First-principles data

- β-dimagnesium diphosphate (010) surface (C2/m, No. 12), Mg-terminated, with 2 O beneath, from the bulk band edges: r2SCAN CBM depth below vacuum 0.5 eV
- MnFeAl12 (100) surface (Amm2, No. 38), terminated by 2 Al, with Al and MnAl2 beneath: r2SCAN electron work function 4.4 eV
- ordered Ba0.25Sr0.75O (110) surface (Pm-3m, No. 221), terminated by a half layer of Sr2O2, with BaSrO2 beneath: r2SCAN bulk CBM minus lowest unoccupied surface-state energy 0.64 eV, tensile surface stress τ averaged over in-plane directions 1.0 N/m
- dicobalt chloride trihydroxide (31-1) surface (C2/m, No. 12), Co2O4H4-terminated, with OHCl beneath, from the bulk band edges: HSE06 IP 6.1 eV
- diopside (calcium magnesium disilicate), oxygen-site vacancy, Wyckoff position 8f (0.14, 0.25, 0.68): HSE06 (remark: further charges may be stable) (2+/0) defect level above the top of the valence band 3.67 eV, (2+/0) defect level below the bottom of the conduction band 3.34 eV
- Cd3ZnO4 (Pmn21), interstitial O: HSE06 (1+/0) defect level above the top of the valence band 0.77 eV, (1+/0) defect level below the bottom of the conduction band 0.53 eV
- Zn3BeTe4 (P-43m), (100) surface, ending in half a plane of Zn over 2 Te, from the bulk band edges: HSE06 IP 5.3 eV
- silicon(IV) oxide (C2221, No. 20), lithium in an interstitial position: r²SCAN with HSE06 band edges (remark: further charges may be stable) no-phonon line energy for hole trapping by the defect in charge state 0 5.78 eV, Franck–Condon shift for hole capture at charge 0 3.37 eV, mean phonon energy ħω for hole capture at q = 0 61 meV, classical barrier for nonradiative hole capture in charge state 0 0.43 eV, peak emission energy E_em for hole capture at charge 0 (if radiative) 2.41 eV, luminescence band width at room temperature for capture of a hole by the defect with charge 0 1.17 eV